Computed values

Task: estimate the transition-state theory on rev-vdW-DF2//r2SCAN+rVV10 result for the reaction CoCp(CO)2 → Co(C5H5)(CO)* + CO (neutral ligand's displacement) on β-Si₃N₄ (0001) surface with NH₂ and NH densities of 6.0 and 6.0 nm⁻², respectively (slab model with a 1.50 nm² lateral cell) (remark: not checked against measurements; a spin crossing wasn't calculated; its electronic state is in doubt).
Answer: log10 r (r in s⁻¹ per free site), from the gas phase at 1 Torr and 100 °C -14.3, log10 r (r in s⁻¹ per free site), from the gas phase at 1 Torr and 200 °C -11.2, log10 r (r in s⁻¹ per free site), from the gas phase at 1 Torr and 300 °C -9.1, log10 r (r in s⁻¹ per free site), from the gas phase at 1 Torr and 400 °C -7.6, log k (base 10, s⁻¹) referenced to the adsorbed state, T = 100 °C -7.4 and log k (base 10, s⁻¹) referenced to the adsorbed state, T = 200 °C -3.2

Task: estimate the transition-state theory on HSE06-D3(BJ)//r2SCAN+rVV10 result for the reaction H2 → H* + H* (dissociative adsorption) on bare InAs(110) surface (slab model with a 1.57 nm² lateral cell) (remark: r2SCAN+rVV10 missed its lab check on barriers).
Answer: log10 r (r in s⁻¹ per free site), from the gas phase at 1 Torr and 100 °C -14.8, log10 r (r in s⁻¹ per free site), from the gas phase at 1 Torr and 200 °C -10.8, log10 r (r in s⁻¹ per free site), from the gas phase at 1 Torr and 300 °C -8.2 and log10 r (r in s⁻¹ per free site), from the gas phase at 1 Torr and 400 °C -6.3

Task: estimate the transition-state theory on r2SCAN+rVV10 result for the reaction H2O(g) → OH* + H* (dissociative adsorption; OH goes to the In atom and H to the P atom) at two top atoms that face each other across a trough (bare In and bare P) on InP(110) (clean surface) (simulation box cross-sectional area: 1.47 nm2) (remark: this method missed its lab check on barriers).
Answer: log10 of the barrier-crossing rate in s⁻¹ per vacant site from the gas phase at 400 °C and 1 Torr 3.8, log10 of the barrier-crossing rate in s⁻¹ per vacant site from the gas phase at 550 °C and 1 Torr 3.6, log10 of the barrier-crossing rate in s⁻¹ per vacant site from the gas phase at 700 °C and 1 Torr 3.5, decadic logarithm of the unimolecular rate constant (s⁻¹) for reaction of the adsorbed complex at 400 °C 7.3, decadic logarithm of the unimolecular rate constant (s⁻¹) for reaction of the adsorbed complex at 550 °C 8.3 and decadic logarithm of the unimolecular rate constant (s⁻¹) for reaction of the adsorbed complex at 700 °C 9.1

Q: What does transition-state theory on HSE06-D3(BJ)//r2SCAN+rVV10 give for the etch step (*O)2SiF2 + Cl2(g) → (*O)SiClF2 + *OCl (Cl2 breaking the Si-O back bond; once the site has reacted with 1 HF) on SiO₂ (amorphous, free surface OH: 1.4 nm⁻²) (fourfold-coordinated Si, initially 1.58/1.58 Å from its F neighbors and 1.59/1.61 Å from its O neighbors, 1.61 Å bond dissociates, 1.45 nm² simulation cell) (remark: r2SCAN+rVV10 missed its lab check on barriers; a lower path may exist; one patch of a glass that a learned potential made; one site of one small amorphous model; other bonds change too; the surface is metastable, as it has a lower form)?
A: The log₁₀ of the barrier-crossing rate (s⁻¹ per free site) from the gas phase at 25 °C and 1 Torr is -44.2, the log₁₀ of the barrier-crossing rate (s⁻¹ per free site) from the gas phase at 250 °C and 1 Torr is -24.3, the log₁₀ of the barrier-crossing rate (s⁻¹ per free site) from the gas phase at 600 °C and 1 Torr is -13.6, the decadic logarithm of the barrier-crossing rate constant in s⁻¹ from the adsorbed state at 25 °C is -40.1, the decadic logarithm of the barrier-crossing rate constant in s⁻¹ from the adsorbed state at 250 °C is -17.9 and the decadic logarithm of the barrier-crossing rate constant in s⁻¹ from the adsorbed state at 600 °C is -6.0.

Q: What does transition-state theory on r2SCAN+rVV10 give for the etch step (*Si)(*SiH)2SiI + I2(g) → (*Si)(*SiH)SiI2 + *SiHI (I2 breaking the Si-Si chain bond) on Si(110), with one H on each top Si atom (1.25 nm² cell) (remark: this method missed its lab check on barriers; a lower path may exist)?
A: The log₁₀ of the barrier-crossing rate (s⁻¹ per free site) from the gas phase at 25 °C and 1 Torr is -34.9, the log₁₀ of the barrier-crossing rate (s⁻¹ per free site) from the gas phase at 250 °C and 1 Torr is -19.4, the log₁₀ of the barrier-crossing rate (s⁻¹ per free site) from the gas phase at 600 °C and 1 Torr is -11.1, the decadic logarithm of the barrier-crossing rate constant in s⁻¹ from the adsorbed state at 25 °C is -30.7, the decadic logarithm of the barrier-crossing rate constant in s⁻¹ from the adsorbed state at 250 °C is -12.5 and the decadic logarithm of the barrier-crossing rate constant in s⁻¹ from the adsorbed state at 600 °C is -2.8.

Q: What does transition-state theory on rev-vdW-DF2//r2SCAN+rVV10 give for the reaction O-H* + GaMe3 → O-GaMe2* + CH4 (first ligand exchange) on hydroxylated monoclinic HfO₂(1̄11), with 2.3 terminal OH and 2.3 bridging OH per nm² (simulation box cross-sectional area: 1.31 nm2) (remark: r2SCAN+rVV10 missed its lab check on barriers; other bonds change too)?
A: The log10 of the barrier-crossing rate in s⁻¹ per vacant site from the gas phase at 200 °C and 1 Torr is 4.3, the log10 of the barrier-crossing rate in s⁻¹ per vacant site from the gas phase at 300 °C and 1 Torr is 3.6, the log10 of the barrier-crossing rate in s⁻¹ per vacant site from the gas phase at 400 °C and 1 Torr is 3.1, the decadic logarithm of the unimolecular rate constant (s⁻¹) for reaction of the adsorbed complex at 100 °C is 6.5, the decadic logarithm of the unimolecular rate constant (s⁻¹) for reaction of the adsorbed complex at 200 °C is 8.0 and the decadic logarithm of the unimolecular rate constant (s⁻¹) for reaction of the adsorbed complex at 300 °C is 9.1.

Q: What does transition-state theory on RPBE//r2SCAN+rVV10 give for the reaction SiH3(g) + H* → SiH4(g) (abstraction by a radical) at a surface C atom on H-covered diamond(111) (0.88 nm² cell) (remark: r2SCAN+rVV10 missed its lab check on barriers)?
A: The log10 r (r in s⁻¹ per free site), from the gas phase at 1 Torr and 700 °C is 0.8, the log10 r (r in s⁻¹ per free site), from the gas phase at 1 Torr and 900 °C is 1.5 and the log10 r (r in s⁻¹ per free site), from the gas phase at 1 Torr and 1100 °C is 2.0.

Q: What does transition-state theory on RPBE//r2SCAN+rVV10 give for the reaction SiH2Br2(g) → SiH2Br* + Br* (dissociative adsorption) at the two atoms of one dimer (bare Ge and bare Ge) on otherwise hydrogen-covered germanium (001)-(2×1) surface (slab model with a 2.56 nm² lateral cell) (remark: r2SCAN+rVV10 missed its lab check on barriers; a barrierless path may exist)?
A: The log10 r (r in s⁻¹ per free site), from the gas phase at 1 Torr and 300 °C is -3.2, the log10 r (r in s⁻¹ per free site), from the gas phase at 1 Torr and 400 °C is -2.6 and the log10 r (r in s⁻¹ per free site), from the gas phase at 1 Torr and 500 °C is -2.2.